Calculated properties

We ran CCSD(T)//ωB97X-D3(BJ) on the gas-phase dissociative electron attachment e⁻ + B(OiPr)2 → B(OiPr) + OiPr⁻ (remark: not checked against measurements) and found that its thermochemical threshold energy at 0 K is 1.83 eV. When the gas-phase electron-impact dissociative ionization Ga(CF3) + e⁻ → Ga⁺ + CF3 + 2e⁻ is calculated with B2GP-PLYP-D3(BJ)//ωB97X-D3(BJ) (remark: not checked against measurements), the thermochemical threshold energy at 0 K is 8.70 eV. We ran r2SCAN-D4//ωB97X-D3(BJ) on the gas-phase dissociative ionization e⁻ + GeMe3(iPr) → GeMe2(iPr) + CH3⁺ + 2 e⁻ (remark: not checked against measurements) and found that its thermochemical threshold energy at 0 K is 13.31 eV. We ran CCSD(T)//ωB97X-D3(BJ) on the RuCl(CO)⁺ + Cl + 2e⁻ channel in electron ionization of gaseous RuCl2(CO) (remark: not checked against measurements) and found that its thermochemical threshold energy at 0 K is 11.96 eV. We ran PBE0-D3(BJ)//ωB97X-D3(BJ) on I atom elimination from CFClI upon gas-phase electron capture to leave the CFCl⁻ anion (remark: not checked against measurements) and found that its thermochemical threshold energy at 0 K is 0.38 eV. We ran PBE0-D3(BJ)//ωB97X-D3(BJ) on the dissociative (e,2e) reaction of gas-phase WOF4(AsH3) leading to neutral WOF3(AsH3) and the F⁺ ion (remark: not checked against measurements) and found that its thermochemical threshold energy at 0 K is 22.45 eV. We ran ωB97M-V//ωB97X-D3(BJ) on the dissociative (e,2e) reaction of gas-phase CaCl2 leading to neutral CaCl and the Cl⁺ ion (remark: not checked against measurements) and found that its thermochemical threshold energy at 0 K is 18.01 eV. When the gas-phase dissociative ionization e⁻ + GeH2(NHMe2) → GeH(NHMe2) + H⁺ + 2 e⁻ is calculated with ωB97M-V//ωB97X-D3(BJ) (remark: not checked against measurements), the thermochemical threshold energy at 0 K is 16.49 eV. When the dissociative (e,2e) reaction of gas-phase WO2Br2 leading to neutral WO2Br and the Br⁺ ion is calculated with PBE0-D3(BJ)//ωB97X-D3(BJ) (remark: not checked against measurements), the thermochemical threshold energy at 0 K is 15.75 eV. We ran PBE0-D3(BJ)//ωB97X-D3(BJ) on H atom elimination from CHClBr upon gas-phase electron capture to leave the CClBr⁻ anion (remark: not checked against measurements) and found that its thermochemical threshold energy at 0 K is 1.94 eV. We ran ωB97M-V//ωB97X-D3(BJ) on the gas-phase ion-pair formation e⁻ + GaH2(NHMe) → GaH(NHMe)⁺ + H⁻ + e⁻ (remark: not checked against measurements) and found that its thermochemical threshold energy at 0 K is 9.34 eV. When the gas-phase dissociative ionization e⁻ + BH(NMe3) → BH + NMe3⁺ + 2 e⁻ is calculated with r2SCAN-D4//ωB97X-D3(BJ) (remark: not checked against measurements; a ground state's spin is unsure), the thermochemical threshold energy at 0 K is 8.73 eV.